When Au substituting for Ag (site 1 of 2) in Pt3Ag4 (space group R3) (1 in 16) is calculated with HSE06 hybrid DFT, the density of states within about 0.4 eV of the Fermi energy is 0.414 states/eV per atom.